PBEsol on HSE06 geometries predicts that substitutional cadmium on the gallium site adjacent to substitutional indium on the gallium site in gallium(III) nitride (GaN) (charge +1, spin 1, about C1 symmetry, nucleus: Ga with 4 N at 1.93 to 1.94 Å, 3.89 Å from the atom with the most spin) (remark: the isotropic part lacks core polarization) has an isotropic ⁶⁹Ga hyperfine coupling a of -23.0 MHz and an axial ⁶⁹Ga hyperfine coupling b (A∥ = a + 2b) of 0.70 MHz.